Simulation summary

HSE run on Ga4AuAgPt2 (Pm) finished: density of states within about 0.4 eV of the Fermi level = 0.215 states/eV per atom
LDA run on C15 Co2La (Fd-3m) finished: density of states within about 0.4 eV of the Fermi level = 1.447 states/eV per atom, spin polarisation near the Fermi level = -46.93 %, largest spin moment on one atom = 0.698 μB